## CaIn2Bi2 [P63/mmc]
HISS results
remark: doubtful: the k-points may have missed a band edge, or a crossing of bands
calculated largest spacing between adjacent energy levels near the Fermi level: 0.261 eV
calculated HOMO-LUMO energy gap ΔEHL: 0.261 eV

## wurtz-stannite Cu2HgSiS4, As_{Si}, sublattice concentration 1/4
HSE06 hybrid DFT results
remark: doubtful: a missing or small moment may come from starting with too little spin, or none
calculated largest spacing between adjacent energy levels near the Fermi level: 0.855 eV
calculated HOMO-LUMO energy gap ΔEHL: 0.000 eV

## CaAg2Ga2 [P4/nmm]
SevenNet-0 (machine-learned potential) results
elastic stiffness c44: 7.22 GPa
Poisson's ratio (Voigt–Reuss–Hill average): 0.442

## Mn2Ga2Si [P-3m1], (0001) surface, 5.0 Å film
DFT (PBEsol) results
calculated band gap: 0.00 eV

## Ag1 Bi1 Se3 Sr1 [P2_1/m], (010) surface, slab thickness = 6.3 Å
HSE06 hybrid DFT results
calculated direct band gap: 1.639 eV

## Ca6FeN5 [P63/mcm], neutral Fe-on-Ca antisite, 24-atom cell
r2SCAN+rVV10 results
degree of spin polarisation around EF: 91.93 %
total magnetization of the cell: 10 μB
highest spin magnetic moment among all atomic sites: 3.109 μB

## Bi1 Mn1 Se3 [P2_1/m], (010) surface, slab thickness = 12.7 Å
DFT (PBEsol) results
magnetic moment: 0.56 Bohr magnetons per atom

## Hf4Zr2TiN7 [R3m], O substituting for N (site 4 of 7), 14.3% O
LDA (VWN) results
mean density of states in a window of roughly ±0.4 eV centred on EF: 0.351 states/eV per atom